First-principles data

When the gas-phase oxidative addition Ir(Me-amd)(CO) + CH3OH → IrH(Me-amd)(CH3O)(CO) (Me-amd: N,N'-dimethylacetamidinate) is calculated with ωB97X-D3(BJ), the ΔS of reaction at 1 bar and 298 K is -178.5 J/(mol K) and the ZPE contribution to the enthalpy of reaction is -0.9 kJ/mol.
We ran DD-PBE0 on r2SCAN geometries on an extra Ag atom in porous organosilicate glass (SiCOH) with two methyl groups to three Si (charge +1, Fermi level at mid-gap, mean over cells' lowest sites) (remark: not checked against measurements; the glass is a bond-switching model) and found that its E_sol vs. isolated Ag atom is -1.35 eV.
When an O atom (bonded to 4 In at 2.18 to 2.28 Å) (the higher in coupling of 2 such) in amorphous In2O3 (a-In2O3) (defect-free, quenched sample 5) is calculated with DFT-r2SCAN (remark: such values missed their lab check; a learned potential made the glass; the sign means little, as η is near 1), the electric quadrupole coupling constant C_Q of the O-17 nucleus is 2.45 MHz and the electric-field-gradient (EFG) asymmetry η is 0.99.
We ran DFT-HSE06 on missing N atom near the interface of an Al2SiO5 film on GaN(0001) (0.8 Å into the GaN from interface 2, the N face, (000-1), of GaN against Al2SiO5, at a site bonded to 3 Ga + 1 Si) (remark: one site in one model; this method missed its lab check) and found that its isotropic 69Ga hyperfine splitting constant of the atom bearing the most spin density, in the 0 charge state is 2210.9 MHz.
When manganese diffusion along the CSL heterointerface of Cu(111) and O-terminated α-phase Al2O3(0001) (matched at 13:4 surface cells, rotated by 13.9°, Al2O3 strained by -4.2% and -4.2%) is calculated with DFT-PBEsol (remark: the same calculation in r2SCAN missed its lab check; an idealized interface; metastable, as the host can rebuild around the defect), the vacancy-mediated migration barrier of substitutional Mn on Cu sites along [-101], as an Mn–vacancy pair is 1.14 eV and the vacancy-mediated migration barrier of substitutional Mn on Cu sites along [1-21], as an Mn–vacancy pair is 1.14 eV.
We ran DFT-HSE06 on Zn on Ga's site in zinc-blende GaAs [F-43m] (in its lowest form at each charge) and found that its diagonal component of the isotropic elastic dipole tensor, P11 = P22 = P33 (charge state -1, EF at VBM, positive for lattice expansion) is -0.2 eV.
We ran PBE0-D3(BJ)//ωB97X-D3(BJ) on the gas-phase dissociative ionization e⁻ + SiMe3(hfac) → SiMe2(hfac) + CH3⁺ + 2 e⁻ (hfac: hexafluoroacetylacetonato) (remark: not checked against measurements) and found that its thermochemical threshold Eth(0 K) is 11.36 eV.
When the recoil ejection of HfF4 from the surface of rearranged form of bare monoclinic HfO2(001), then modified (O replaced by 2 F: 5.7 per nm²) (kick along the outward normal to the group HfF4 as a whole with ligands that it shared with its neighbours, which has 3 Hf-O and 3 F-Hf bonds to the surface and whose Hf lies 1.69 Å below the highest atom, 1.06 nm² cell at 0 K, one trajectory after a recoil of 11.91 eV) is calculated with r2SCAN molecular dynamics (remark: may be off, as the trajectory didn't conserve energy well), the normal kinetic energy of HfF4 at 209.25 fs is 1.36 eV.
When CH3N* on ScSi(010) (Sc/Si termination, cell with c < a < b) is calculated with r2SCAN+rVV10//rev-vdW-DF2 (remark: the same calculation in rev-vdW-DF2 missed its lab check), the formation energy relative to CH4(g), NH3(g) and H2(g) is 0.67 eV.
We ran LAK on r2SCAN geometries on an O atom (bonded to 1 Ga and 3 Zn; 3.63 Å from the defect) at an O vacancy (charge 0; the missing O was bonded to 1 Ga and 3 Zn; nearest metals Zn at 1.5 Å, Ga at 2.2 Å, Zn at 2.4 Å, Zn at 2.6 Å and Ga at 3.1 Å) in amorphous mixed oxide of indium, gallium and zinc in the atomic proportions 1:3:6 (remark: such values missed their lab check; a learned potential made the glass; it may ionize in a larger cell) and found that its electric quadrupole coupling constant C_Q of the O-17 nucleus is 2.21 MHz.
When the reaction O-GeH3* + NH3 → O-GeH2(NH2)* + H2 (co-reactant's ligand exchange; following O-H* + Ge2H6 → O-GeH3* + GeH4; the grafted Ge is bonded to one O of the surface; GeH3 = germyl) on α-cristobalite SiO2(101) slab with 4.9 single Si–OH groups per square nanometer of surface (1.63 nm² cell) is calculated with r2SCAN+rVV10 (remark: not checked against measurements), the reactant Ead (negative for exothermic adsorption) is -0.73 eV, the E_rxn (non-interacting reactants to non-interacting products) is -0.39 eV, the reaction energy ΔEr before product desorption, referenced to the separated reactants is -0.45 eV and the energy required to desorb the gaseous product is 0.06 eV.
When a single Bi adatom on bare cubic TaN(100), distorted is calculated with RPBE (remark: the same calculation in r2SCAN+rVV10 missed its lab check on barriers; the saddle is unconfirmed; a soft, vacancy-free slab, unlike the real crystal), the hopping diffusion barrier along the second easiest direction is 0.426 eV.
When disorder due to antisite defects in calcium silicide (CaSi) [Cmcm] (long-range order parameter 0.75, where 1 is ordered and 0 random, atoms at rest, averaged over directions) is calculated with LDA + Kubo-Greenwood on PBEsol geometries (remark: not checked against measurements; the true value may be far higher, owing to localization; the host has few or slow carriers, so it may be off severalfold; the lattice partly rebuilt itself on relaxing; a cell changed shape, which a film might not allow), the residual resistivity ρ0 is 535 μΩ·cm.
We ran r2SCAN+rVV10//rev-vdW-DF2 on the reaction Hf(CH3)(NH3)Cp2* → Hf(CH3)Cp2* + NH3* on Hf/N-terminated HfN(100) (remark: this method puts whole depositions too far uphill) and found that its ΔrE for separately adsorbed species is -1.39 eV.
We ran rev-vdW-DF2 on r2SCAN+rVV10 geometries on one H2O molecule in non-crystalline SnO2 (at one cell's lowest site, centred 1.99 Å from the nearest atom of the undisturbed glass, closest contact H to O 1.45 Å) (remark: not checked against measurements; a learned potential made the glass; for the intact gas, which may also react with the glass) and found that its solution energy (relative to the free gas, negative if bound) is 0.19 eV.
We ran DFT-r2SCAN on the recoil ejection of W from the surface of (110)-oriented tungsten with 1.2 × 10¹⁴ hydrogen atoms/cm² added to its bare surface (kick along the outward normal to the W atom, which has 10 W-W and 1 W-H bonds to the surface and lies 1.10 Å below the highest atom, 0.85 nm² cell at 0 K) (remark: this method missed its lab check on differences between elements' cohesive energies; the free atom's calculated spin isn't the real one's) and found that its rigid dissociation energy for loss of neutral W (no atoms relaxed) is 10.03 eV.
When Ca on Ga's site next to P on N's site in wurtzite GaN [P63mc] (charge 0, spin 1/2, about C3v symmetry, nucleus: N with 3 Ga at 1.88 to 1.91 Å and 1 Ca at 2.18 Å, 3.56 Å from the atom with the most spin, mean of 3 alike) is calculated with DFT-HSE06, the p-orbital spin population in the atom's PAW sphere is 0.011 electrons.
When an O atom (bonded to 3 In; 2.82 Å from the defect) at interstitial H (charge -1; as H on metal; nearest metals In at 1.8 Å, In at 1.9 Å, Zn at 2.2 Å, Zn at 3.5 Å and In at 3.5 Å) in amorphous InZnO_x (In/Zn = 5/1) is calculated with DFT-r2SCAN (remark: not checked against measurements; a learned potential made the glass; usually not the lowest form at this charge; without the cell's charged background, about 0.2 eV higher per unit of positive charge; with the core hole its sign may differ), the O 1s BE shift (initial state only) vs. mean O BE of the defect-free film is -0.78 eV and the initial-state ΔBE(O 1s) vs. the same atom without the defect is -0.33 eV.
When a 5-atom Mg cluster on Ru(0001) covered by a full monolayer of H in fcc hollow sites (lowest heaped or upright form) is calculated with r2SCAN+rVV10, the r_min(Mg-Mg) within the cluster is 2.80 Å, the nearest-neighbour distance to surface H is 1.94 Å, the ms of the cluster (Hirshfeld, net) is 0.0 μB and the binding energy of the cluster to the surface, relative to the free cluster in the same frozen geometry (positive if bound) is 6.89 eV.
We ran DFT-r2SCAN on vacancy-compensated Tb-doped Pca2₁ HfO2, Tb on 18.8% of cation sites and vacancies on 4.69% of O sites (stress-free, one quasi-random Hf26Tb6O61 cell) (remark: not checked against measurements; the polar phase is strongly distorted) and found that its one third of the trace of the optical dielectric tensor is 4.55.
When a Pd interstitial defect in cubic BP is calculated with DD-RSH-CAM (remark: a lower state may be missing; a further charge may be stable; this method missed its lab check), the max. stable charge state q is 1 e and the lowest stable charge state is 0.00 e.
We ran PW6B95-D3(BJ)//ωB97X-D3(BJ) on the protolytic ligand substitution of RhCl3(g) with HN(CH3)2(g) that produces Rh(N(CH3)2)Cl2(g) and releases HCl(g) (remark: the same calculation in ωB97M-V missed its lab check on transition metals' reaction enthalpies; a ground state's spin is unsure) and found that its ΔH_rxn at 298 K is -44.8 kJ/mol.
When the protolytic elimination of CH4 from Sn(CH3)4 + CH3OH to form Sn(CH3O)(CH3)3 in the gas phase is calculated with transition-state theory with Eckart tunneling on PBE0-D3(BJ)//ωB97X-D3(BJ) (remark: the same calculation in ωB97M-V missed its lab check on rates), the log10(k∞/cm³ molecule⁻¹ s⁻¹) at 100 °C is -31.2, the log10(k∞/cm³ molecule⁻¹ s⁻¹) at 200 °C is -27.5, the log10(k∞/cm³ molecule⁻¹ s⁻¹) at 300 °C is -25.1 and the log10(k∞/cm³ molecule⁻¹ s⁻¹) at 400 °C is -23.3.
When the gas-phase silylation NbH3Cp2 + SiH4 → NbH3(SiH3)Cp + CpH is calculated with ωB97X-D3(BJ), the ΔS of reaction at 1 bar and 298 K is 71.1 J/(mol K) and the ZPE contribution to the enthalpy of reaction is -4.8 kJ/mol.